Simulation summary

| formula | space group | functional | mean atomic volume [Å^3/atom] |
|---|---|---|---|
| CsLiCl2 | P-4m2 | r2SCAN+rVV10 | 27.0 |